Within HSE06 on r2SCAN geometries, a Zn atom (bonded to 4 O; 2.36 Å from the defect) at interstitial H (charge +1; as a hydroxyl; nearest metals Zn at 2.4 Å, Zn at 2.5 Å, In at 2.6 Å, In at 2.9 Å and Zn at 2.9 Å) in a-In-Zn-O (cation ratio In:Zn = 1:3) (remark: such values missed their lab check; a learned potential made the glass; includes a lasting rearrangement of the glass) is found to have a ⁶⁷Zn NMR quadrupolar coupling parameter C_Q of 25.8 MHz.
Within hybrid DFT (HSE06), a tin atom occupying an aluminum lattice site (SnAl) in AlN (charge 0, spin 1/2, about Cs symmetry, nucleus: N with 3 Al at 1.89 to 1.91 Å and 1 Sn at 2.10 Å, 2.1 Å from the atom with the most spin) (remark: this charge is never the stable one) is found to have a smallest-magnitude principal value of the ¹⁴N hyperfine tensor of 10.7 MHz, a ¹⁴N principal hyperfine coupling constant (middle by magnitude) of 10.8 MHz, a ¹⁴N HFC tensor principal value of greatest magnitude of 12.9 MHz and a part of the ¹⁴N hyperfine constant a_iso due to core-electron spin polarization of -0.23 MHz.